Calculated properties

compound; space group; case; method; remark; result
Fe₂Sb; P4/nmm, tetragonal; -; DFT-r2SCAN; -; magnetization M 1.80 μB/atom
YAl₂N₃; Cmc2₁, orthorhombic; -; DFT-PBEsol; -; mean atomic volume 12.4 Å3/atom
Ni₂AuAl; P4/mmm, tetragonal; -; DFT-r2SCAN; doubtful: the average over energy may be far from the value at the Fermi level itself, and can even change the other way; "electronic density of states near the Fermi level (within about 0.2 eV) 0.400 states/eV per atom; Fermi velocity averaged over the Fermi surface 2.487 10⁵ m/s"
Ag5Cu3; P4/mmm; -; PET-OMAD-S (machine-learned potential); -; bulk elastic modulus 127 GPa
AgIn₂GaF₆; P3̄m1, trigonal; -; DFT (LDA); -; mean atomic volume 16.0 Å3/atom
CaMgAgAuCd; C222₁, orthorhombic; -; PBEsol+D3(BJ); -; electronic density of states near the Fermi level (within about 0.2 eV) 0.484 states/eV per atom
Y2Ir2In; Immm; -1.5% biaxial strain in the (100) plane; DFT (LDA); -; mean atomic volume 20.2 Å3/atom
ordered Na₀.₅Cs₀.₅CaCl₃; R3, rhombohedral; -; DFT-PBEsol; -; mean atomic volume 28.8 Å3/atom